Simulation summary

crystal  case  functional  remark  result
fully strained Si₀.₅Ge₀.₅ on Si(001)  Si atom (bonded to 2 Si at 2.35 to 2.61 Å and 2 Ge at 2.40 to 2.48 Å; 2.0 Å from the defect's centre; 4.6 Å into the Si0.5Ge0.5 from the interface) at a Si vacancy (charge -2; 3.5 Å into the Si0.5Ge0.5 from the interface) in a stack  r2SCAN ΔSCF on HSE06 geometries  atoms' shifts narrowly missed their lab check; one small model of the interface; the frozen core made Si's shifts 12% too large in test molecules  ΔE_B(Si 2p) with respect to the mean E_B inside the Si₀.₅Ge₀.₅ without the defect -0.69 eV
HfO2/SiO2 on Si0.75Ge0.25(001) strained to Si  Si atom (bonded to 2 Si at 2.35 to 2.37 Å, 1 Ge at 2.39 Å and 1 Sb at 2.56 Å; bonded to the added Sb; 1.8 Å into the Si0.75Ge0.25 from the Si0.75Ge0.25/SiO2 interface at the channel's upper face) at a Si dangling bond (backed by one Ge, one O and one Si) with Sb in place of the Si (charge 0; 0.3 Å into the Si0.75Ge0.25 from the Si0.75Ge0.25/SiO2 interface at the channel's upper face) in a stack  HSE06 ΔSCF  atoms' shifts narrowly missed their lab check; one small model of the interface; the alloy is an ordered stand-in; the frozen core made Si's shifts 12% too large in test molecules  Si 2p core-level shift (CLS) referenced to the same atom in the defect-free cell 0.05 eV
Si4O5N2 on Si(001)  Si atom (bonded to 1 P at 2.26 Å and 3 Si at 2.36 to 2.39 Å; bonded to the added P; 2.1 Å into the Si from the interface) at a Si dangling bond (backed by three Si, a centre of the Pb family) with P in place of the Si (charge 0; 0.9 Å into the Si from the interface) in a stack  r2SCAN ΔSCF on HSE06 geometries  atoms' shifts narrowly missed their lab check; one small model of the interface; the frozen core made Si's shifts 12% too large in test molecules  Si 2p core-level shift (CLS) referenced to the same atom in the defect-free cell 0.44 eV